crystal & system & method & remark & calculated smallest direct gap [eV] \\
\hline
ZrSSe & nanosheet, bilayer, 180° twist, S on top of Zr & HSEsol & - & 1.863 \\
MoSeTe & nanosheet & r2SCAN & - & 1.491 \\
ordered InSe$_{0.5}$S$_{0.5}$ & nanosheet, bilayer, one layer rotated by 180°, Se at the hollow site & PBE+D3(BJ) & - & 1.216 \\
Bi$_2$SSe$_2$ & nanosheet, bilayer, 180° twist, Se on top of Bi & HSE06+D3(BJ) & - & 1.038 \\
ZrS2 & sheet, two layers, parallel, S over Zr & HSE06 & - & 2.539 \\
gallium monoselenide & nanosheet, bilayer, one layer rotated by 180°, Se directly above Se & HSE06@PBE & - & 2.498 \\
InGaTe2 & sheet, two layers, turned 180°, Te over a hollow & HSE06@PBE & - & 1.363 \\
tungsten(IV) selenide & nanosheet, parallel-stacked bilayer, Se on top of Se & HSE06@PBE & doubtful: the step to a band edge, which was taken from another method's bands, may not hold here & 2.259 \\